Calculated properties

PBEsol+SOC run on Al4Co2Sc3 [P-6], FM spin arrangement finished: mean density of states in a window of roughly ±0.2 eV centred on EF = 0.676 states/eV per atom, maximum local spin moment = 0.505 μ_B, largest magnitude of the atomic orbital moment μL = 0.016 μ_B